Calculated properties

Compound & Symmetry & Theory & Result \\
\hline
Al4SiCN4 & No. 160 & HSEsol & atomic volume 10.2 Å³/atom \\
SrCdGeS4 & Ama2 & r2SCAN+rVV10 & atomic volume 24.3 Å³/atom \\
CoGeSb(021) surface & No. 14 & r²SCAN & workfunction 4.53 eV \\
ScCsTe2 & No. 15 & r²SCAN & atomic volume 44.7 Å³/atom \\
IrCo2P3I5F9 & No. 5 & r²SCAN & D_calc 3.76 g/cc; formation energy ΔEcp relative to the most competing phases 16 meV atom⁻¹; cohesive energy of the solid 3.72 eV per atom \\
Ag47SbS24 & No. 38 & r2SCANh & atomic volume 20.9 Å³/atom \\
In8Ag8SbTe7S7I & No. 1 & HSEsol & ΔEf -0.39 eV per atom \\
RhB8 & No. 164 & r²SCAN & net magnetic moment μ 0.00 Bohr magnetons per atom \\